According to r²SCAN+rVV10, Ag2 Br6 Te1 (space group R$\bar{3}$, rhombohedral) has a net magnetic moment of 0.00 μB per atom.
At the r²SCAN+rVV10 level, LiSb (space group P4/mmm) shows a formation energy of -0.45 eV per atom.
At the r²SCAN+rVV10 level, LaBi (space group Fm-3m) shows a net magnetic moment of 0.00 μB per atom.
According to r²SCAN, Br1 H2 Li1 Sr1 (space group P4mm, tetragonal) has a formation energy of -1.08 eV per atom.
At the r²SCAN level, Cl6 Hf1 Tl2 (space group Fm$\bar{3}$m, cubic) shows a density of 5.24 g/cm³, an energy above competing phases of -91 meV/atom and a cohesive energy of 3.82 eV/atom. When Cl6 Hf1 Tl2 (Fm-3m) is measured, the density is 5.25 g/cm³.
At the BEEF-vdW level, Ag1 Ba2 F2 P1 (space group P6$_{3}$/mmc, hexagonal) shows a density of 5.15 g/cm³.
According to r²SCAN+rVV10, averaged at 300 K, Cu1 Ge1 In1 Se4 (space group I$\bar{4}$, tetragonal) has a mean hole mass of 0.84 mₑ.
At the r²SCAN+D4 level, 1T-TiTe$_{2}$ shows a net magnetic moment of 0.00 μB per atom.
According to a learned potential, at 300 K with vibrations, on a structure that the potential relaxed and DFT didn't, La4 Sn3 (space group I$\bar{4}$3d, cubic) has a volume at 300 K with vibrations by a learned potential of 33.08 Å³ per atom.
According to PBEsol with the coupling to phonons, Th$_{2}$CH$_{3}$ (space group P$\bar{3}$m1, trigonal) has a Sommerfeld coefficient γ of 6.67 mJ/(mol K²).
According to r²SCAN+rVV10, C1 N1 Th1 (space group C2/m, monoclinic) has a lowest optical vibration of 93 cm⁻¹, a highest vibration at Γ, with the longitudinal shift of 1891 cm⁻¹ and a total width of the hyperbolic ranges of 260 cm⁻¹.
At the phonons alone in PBEsol, at 300 K level, ScAs (space group P63/mmc) shows a mean free path of electrons at 300 K of 21.2 nm.